With GGA-PBE, we obtain for YScInN3 (P3m1) a lowest optical phonon frequency at Γ (imaginary shown as negative) of 98.05 cm^-1 and a relative permittivity εr (electronic contribution, averaged over directions) of 9.349.
Calculations on ScB₅N₆ (#155) with DFT-LDA yield an electron effective mass of 0.67 m0.
Calculations on ZrHf3Si4 (Pm) (at 2 GPa) with r²SCAN yield a mean atomic volume of 16.9 Å3/atom.
Calculations on TaSbO₅ (#107) (P = 5 GPa) with GGA-PBEsol yield an a of 5.260 Å, a c of 8.954 Å, a theoretical density of 5.130 g/cm³, an average nearest-neighbor distance ⟨dNN⟩ of 1.872 Å, a shortest Sb–neighbor distance in the first coordination shell of 1.888 Å and a longest Sb–neighbour distance in the first coordination sphere of 1.890 Å.